Calculated properties

- PtTa4(100) surface in I4/m, #87, 7.1 Å thick film: r2SCAN+D3(BJ)+SOC electronic DOS in a window of about ±0.2 eV centered on the Fermi energy 0.812 states/eV per atom
- IrSc2Mg, (110)-oriented film, thickness ≈ 9 Å, indices referred to the ordered cell, Rh substituted for the outermost Ir: r2SCAN electronic DOS in a window of about ±0.2 eV centered on the Fermi energy 0.820 states/eV per atom
- Ta2Cr2C3(110) surface in C2/m, #12, 8.6 Å thick film: HISS electronic DOS in a window of about ±0.2 eV centered on the Fermi energy 0.313 states/eV per atom
- CuTiSb in I4/mmm, #139: r2SCAN+SOC electronic DOS in a window of about ±0.2 eV centered on the Fermi energy 0.538 states/eV per atom
- MoNb2Ti in F-43m, #216: r2SCAN electronic DOS in a window of about ±0.2 eV centered on the Fermi energy 1.467 states/eV per atom, average electron speed at the Fermi level 4.591 10⁵ m/s
- CuTlF3(100) surface in I4/mcm, #140, 5.9 Å thick film: PBEsol (remark: doubtful) electronic DOS in a window of about ±0.2 eV centered on the Fermi energy 0.236 states/eV per atom
- CoGdSi3(100) surface in I4mm, #107, 6.0 Å thick film: HSE06 electronic DOS in a window of about ±0.2 eV centered on the Fermi energy 0.194 states/eV per atom, spin polarisation in the vicinity of the Fermi level 13.49 %, highest spin moment of any atom 7.115 μB
- BiSnIn(110) surface in F-43m, #216, 10.3 Å thick film: PBEsol electronic DOS in a window of about ±0.2 eV centered on the Fermi energy 0.520 states/eV per atom
- Cu2CeMg in P63/mmc, #194: r2SCAN electronic DOS in a window of about ±0.2 eV centered on the Fermi energy 1.467 states/eV per atom
- Sc4C2SbTe(11-20) surface in P-6m2, #187, 3.4 Å thick film: PBEsol (remark: doubtful) electronic DOS in a window of about ±0.2 eV centered on the Fermi energy 0.091 states/eV per atom
- RuIr2NiAl4 in P4mm, (110) surface, 10.5 Å film: PBEsol electronic DOS in a window of about ±0.2 eV centered on the Fermi energy 0.435 states/eV per atom
- In5Cu2Sr(001) surface in C2/m, #12, 4.0 Å thick film: LDA electronic DOS in a window of about ±0.2 eV centered on the Fermi energy 0.872 states/eV per atom
- technetium trichloride in C2/m, #12: r2SCAN electronic DOS in a window of about ±0.2 eV centered on the Fermi energy 0.820 states/eV per atom
- Cu3Ca(11-20) surface in R-3m, #166, 8.2 Å thick film: r2SCAN (remark: doubtful) electronic DOS in a window of about ±0.2 eV centered on the Fermi energy 0.449 states/eV per atom
- Ba5Sr4Mg in P4/mmm, (110) surface, 9.2 Å film: r2SCAN (remark: doubtful) electronic DOS in a window of about ±0.2 eV centered on the Fermi energy 1.421 states/eV per atom
- Ga5VTi4(110) surface in P4/mmm, #123, 7.7 Å thick film: PBEsol electronic DOS in a window of about ±0.2 eV centered on the Fermi energy 0.946 states/eV per atom
- Rh2EuGe2 in I4/mmm, #139: PBEsol electronic DOS in a window of about ±0.2 eV centered on the Fermi energy 1.021 states/eV per atom, spin polarisation in the vicinity of the Fermi level 65.48 %, highest spin moment of any atom 6.730 μB
- CuLa3(100) surface in Pnma, #62, 3.5 Å thick film: WC electronic DOS in a window of about ±0.2 eV centered on the Fermi energy 1.985 states/eV per atom
- AuV2S4(110) surface in Imm2, #44, 6.1 Å thick film: r2SCAN electronic DOS in a window of about ±0.2 eV centered on the Fermi energy 0.278 states/eV per atom
- PbTe3(100) surface in P4/nmm, #129, 11.2 Å thick film: HSE12 electronic DOS in a window of about ±0.2 eV centered on the Fermi energy 0.218 states/eV per atom
- PuNiC2 in Amm2: rVV10 electronic DOS in a window of about ±0.2 eV centered on the Fermi energy 1.159 states/eV per atom, average electron speed at the Fermi level 1.153 10⁵ m/s, spin polarisation in the vicinity of the Fermi level 74.07 %, highest spin moment of any atom 4.513 μB
- CuSr2(100) surface in I4/mcm, #140, 11.4 Å thick film: N12 electronic DOS in a window of about ±0.2 eV centered on the Fermi energy 0.822 states/eV per atom
- Al4NiRh2Ru(110) surface in P4mm, #99, 4.2 Å thick film: r2SCAN electronic DOS in a window of about ±0.2 eV centered on the Fermi energy 0.621 states/eV per atom
- CrSc2C2(001) surface in C2/m, #12, 11.0 Å thick film: r2SCAN electronic DOS in a window of about ±0.2 eV centered on the Fermi energy 0.576 states/eV per atom
- Rh6CoPt2 in C2/m, (100) surface, 21.6 Å film: r2SCAN+rVV10 electronic DOS in a window of about ±0.2 eV centered on the Fermi energy 1.264 states/eV per atom, spin polarisation in the vicinity of the Fermi level 2.04 %, highest spin moment of any atom 2.351 μB
- Bi2HgSn2(100) surface in P4/mbm, #127, 8.6 Å thick film: HSEsol+SOC (remark: doubtful) electronic DOS in a window of about ±0.2 eV centered on the Fermi energy 0.420 states/eV per atom
- ZnCu2AuY4(10-10) surface in R-3m, #166, 4.3 Å thick film: HSE06 electronic DOS in a window of about ±0.2 eV centered on the Fermi energy 0.969 states/eV per atom
- PdSc2Si2, (100)-oriented film, thickness ≈ 13 Å, indices referred to the ordered cell, Mg substituted for the outermost Sc: PBEsol electronic DOS in a window of about ±0.2 eV centered on the Fermi energy 0.547 states/eV per atom
- Cu5Mg(100) surface in C2/m, #12, 3.9 Å thick film: r2SCAN electronic DOS in a window of about ±0.2 eV centered on the Fermi energy 0.314 states/eV per atom
- PdCo4Fe5(101) surface in P4/m, #83, 10.4 Å thick film: r2SCAN+rVV10 electronic DOS in a window of about ±0.2 eV centered on the Fermi energy 0.477 states/eV per atom, highest spin moment of any atom 3.250 μB
- Mn3Ge(10-11) surface in P63/mmc, #194, 12.0 Å thick film: HISS electronic DOS in a window of about ±0.2 eV centered on the Fermi energy 0.378 states/eV per atom, spin polarisation in the vicinity of the Fermi level -22.68 %, highest spin moment of any atom 3.973 μB
- AlZnY2(110) surface in Fm-3m, #225, 12.6 Å thick film: HSE06 electronic DOS in a window of about ±0.2 eV centered on the Fermi energy 0.759 states/eV per atom